First-principles data

At the DFT-PBEsol level, LaFe (space group R-3m) shows a C12 of 54.30 GPa, a C13 of 11.19 GPa, a C33 of 18.84 GPa, a C44 of 2.42 GPa, a highest spin moment of any atom of 1.174 μB and a Poisson's ratio (Hill) of 0.362. According to DFT-PBEsol, Co2NiCu (space group R3m) has a C12 of 148.3 GPa, a C13 of 116.2 GPa, a C33 of 403.8 GPa, a C44 of 80.26 GPa, a highest spin moment of any atom of 1.660 μB and a Poisson's ratio (Hill) of 0.300.